* TiRhNiCu (Pmmm): HSE calculated energy band gap 0.00 eV
* Cs2CaCd2Se4 (C2/m, No. 12): B1WC calculated energy band gap 2.44 eV
* Sr2Ca2Cd2P2BiSb (Cm, No. 8), same cell size and shape as Sr2Ca2Mg2P2BiSb: AM05 calculated energy band gap 0.31 eV
* CuAgZnGeS4 (I-4, No. 82), same cell size and shape as CuAgZnSnS4: HSE calculated energy band gap 1.36 eV
* ordered Ba0.75Ca0.25Te (Cmmm, No. 65), biaxial ε∥ = +2%, (001) plane: r²SCAN0 calculated energy band gap 3.17 eV
* Al2Te3 (Imm2, No. 44): HISS calculated energy band gap 1.99 eV; vs experiment: Al2Te3 (phase not stated): band gap 2.5 eV
* PtAl4Si (P4/mmm, No. 123): HSE12s calculated energy band gap 0.00 eV
* CaGeP2O8 (C2/m, No. 12), same cell size and shape as CaSnP2O8: HSE calculated energy band gap 5.51 eV